{"compound": "m-zirconium dioxide", "system": "Ca_Zr, charge -1, spin 1/2, about C1 symmetry, nucleus: Zr with 7 O at 2.03 to 2.31 Å, 4.55 Å from the atom with the most spin", "method": "DFT-HSE06", "remark": "this charge is never the stable one", "⁹¹Zr quadrupole coupling constant CQ [MHz]": -24.6, "quadrupolar asymmetry parameter ηQ": 0.26, "atomic spin population (Voronoi partitioning) [electrons]": 0.000}